First-principles data

| crystal | case | functional | remark | Bader charge on N in the ground state [e] | final-state partial charge on N from Bader analysis, including the charge of the core hole [e] | spread of the N 1s initial-state shifts across like atoms (highest minus lowest) [eV] |
|---|---|---|---|---|---|---|
| AlN(0001) with 0.75 ML NH2 and 0.25 ML NH3 together capping every top Al atom | surface N atom (bonded to 2 H and Al, and to Hf of the adsorbate; donating 2 H bonds to N; 0.1 Å below the adsorbate-free surface's top heavy atom; one of 3 alike) beside intact adsorbed HfCl4, coverage 1.00 per nm² | r2SCAN on r2SCAN+rVV10 geometries | the slab has an unscreened polarization field | -1.58 | -1.41 | 0.20 |